Simulation summary

ωB97M-V//ωB97X-D3(BJ) run on gaseous AlMe2(PH3), name: dimethyl(phosphine)aluminium finished: change in the anion's energy on relaxing from the neutral's geometry (the anion is in loosely held pieces) = -0.35 eV
ωB97M-V//ωB97X-D3(BJ) run on gaseous V(NtBu)Cl3, name: (tert-butylimido)trichlorovanadium finished: change in the anion's energy on relaxing from the neutral's geometry = -0.58 eV